Ga$_{3}$PAsSb [P3m1], P3m1 atomic arrangement with 17% mixed pairs / r2SCAN meta-GGA / energy relative to the P3m1 ordering with 33% unlike pairs: -1.353 meV/atom
LiGeBiSe$_{3}$ [Cm] / r²SCAN+rVV10+SOC (remark: doubtful: it includes the strain energy of another functional's geometry) / energy relative to the P3m1 ordering with 33% unlike pairs: 8.781 meV/atom
Zr$_{3}$S$_{2}$Se$_{2}$Te$_{2}$ [P3m1], P3m1 atomic arrangement with 17% mixed pairs / PET-OMAD-S (machine-learned potential) (remark: doubtful: it includes the strain energy of another functional's geometry) / energy relative to the P3m1 ordering with 33% unlike pairs: 2.182 meV/atom